DFT results

scalar-relativistic Hartree-Fock gives an isolated neutral P–Cr atom pair (lowest state found, head-on (180° c.m. scattering), c.m. energies) (remark: not checked against measurements) a distance of closest approach (at 1000 eV) of 0.4549 Å and a distance of closest approach (at 3000 eV) of 0.2988 Å.
scalar-relativistic ωB97M-V predicts that an isolated pair of neutral Ni and Xe atoms (lowest electronic state found, head-on collision, by centre-of-mass energy) (remark: not checked against measurements) has a distance of closest approach (at 1000 eV) of 0.633 Å and a distance of closest approach (at 3000 eV) of 0.4545 Å.
scalar-relativistic LDA predicts that an isolated neutral Mg–Te atom pair (lowest state found, head-on (180° c.m. scattering), c.m. energies) (remark: not checked against measurements; the basis may hold a barely bound electron too tightly) has a distance of closest approach (at 3000 eV) of 0.3563 Å.
scalar-relativistic r²SCAN gives an isolated neutral N–Cu atom pair (lowest state found, head-on (180° c.m. scattering), c.m. energies) (remark: not checked against measurements) a distance of closest approach (at 1 eV) of 1.336 Å, a distance of closest approach (at 3 eV) of 1.269 Å, a distance of closest approach (at 10 eV) of 1.133 Å, a distance of closest approach (at 30 eV) of 0.953 Å, a distance of closest approach (at 100 eV) of 0.726 Å and a distance of closest approach (at 300 eV) of 0.543 Å.
scalar-relativistic r²SCAN gives an isolated neutral Li–Ga atom pair (lowest state found, head-on (180° c.m. scattering), c.m. energies) (remark: not checked against measurements) a distance of closest approach (at 1000 eV) of 0.2687 Å and a distance of closest approach (at 3000 eV) of 0.1596 Å.
scalar-relativistic LDA predicts that an isolated neutral I–Os atom pair (lowest state found, head-on (180° c.m. scattering), c.m. energies) (remark: not checked against measurements; lacks spin-orbit coupling, which matters here) has a distance of closest approach (at 1 eV) of 1.915 Å, a distance of closest approach (at 3 eV) of 1.854 Å, a distance of closest approach (at 10 eV) of 1.714 Å, a distance of closest approach (at 30 eV) of 1.520 Å and a distance of closest approach (at 100 eV) of 1.261 Å.
scalar-relativistic LDA predicts that an isolated pair of neutral Nb and Re atoms (lowest electronic state found, head-on collision, by centre-of-mass energy) (remark: not checked against measurements; lacks spin-orbit coupling, which matters here) has a distance of closest approach (at 1 eV) of 1.576 Å, a distance of closest approach (at 3 eV) of 1.546 Å, a distance of closest approach (at 10 eV) of 1.469 Å, a distance of closest approach (at 30 eV) of 1.340 Å and a distance of closest approach (at 100 eV) of 1.142 Å.
scalar-relativistic ωB97M-V predicts that an isolated neutral Mn–In atom pair (lowest state found, head-on (180° c.m. scattering), c.m. energies) (remark: not checked against measurements) has a distance of closest approach (at 1000 eV) of 0.609 Å and a distance of closest approach (at 3000 eV) of 0.4318 Å.
scalar-relativistic LDA predicts that an isolated neutral He–F atom pair (lowest state found, head-on (180° c.m. scattering), c.m. energies) (remark: not checked against measurements) has a distance of closest approach (at 1000 eV) of 0.1307 Å and a distance of closest approach (at 3000 eV) of 0.0605 Å.
scalar-relativistic r²SCAN gives an isolated neutral Sc–Tc atom pair (lowest state found, head-on (180° c.m. scattering), c.m. energies) (remark: not checked against measurements; r2SCAN's free Tc atom has a configuration that isn't the lowest in CCSD(T)) a distance of closest approach (at 1 eV) of 1.579 Å, a distance of closest approach (at 3 eV) of 1.518 Å, a distance of closest approach (at 10 eV) of 1.395 Å, a distance of closest approach (at 30 eV) of 1.230 Å and a distance of closest approach (at 100 eV) of 1.006 Å.
scalar-relativistic CCSD(T) gives an isolated neutral O–Ge atom pair (lowest state found, head-on (180° c.m. scattering), c.m. energies) (remark: not checked against measurements) a distance of closest approach (at 1 eV) of 1.243 Å, a distance of closest approach (at 3 eV) of 1.212 Å, a distance of closest approach (at 10 eV) of 1.133 Å, a distance of closest approach (at 30 eV) of 1.005 Å, a distance of closest approach (at 100 eV) of 0.806 Å and a distance of closest approach (at 300 eV) of 0.591 Å.
scalar-relativistic LDA gives an isolated neutral Zr–Pb atom pair (lowest state found, head-on (180° c.m. scattering), c.m. energies) (remark: not checked against measurements) a distance of closest approach (at 300 eV) of 0.988 Å, a distance of closest approach (at 1000 eV) of 0.739 Å and a distance of closest approach (at 3000 eV) of 0.537 Å.